First-principles data

Calculations on the initial uptake of Si2H6 with no inhibitor on bare Si(100) in the p(2×2) buckled-dimer reconstruction relative to OH-terminated amorphous HfO2 (6.7 groups/nm²) (gas-phase precursor at a pressure of 10 Pa) with transition-state theory on r²SCAN+rVV10 (no better than guessing on published processes) (remark: this method missed its lab check on sticking probabilities; first steps on ideal surfaces, not a film's selectivity; one patch of a glass that a learned potential made; this approach missed its lab check on selectivity) yield a log10 of the uptake rate on bare Si over that on HfO2 (400 °C) of 4.6.